trigonal TaSn3S8 (space group P-3m1), -0.5% biaxial strain in the (0001) plane / HSE06+D3(BJ) / calculated electronic band gap 0.00 eV
tetragonal ordered Mo2.5W0.5Ru2 (space group P4/mmm) / r2SCAN / calculated electronic band gap 0.00 eV
monoclinic Pt16ZrBi (space group C2/m) / PBEsol / calculated electronic band gap 0.00 eV
Zn2GeSiN4 (space group I-42m) / SCAN / calculated electronic band gap 2.13 eV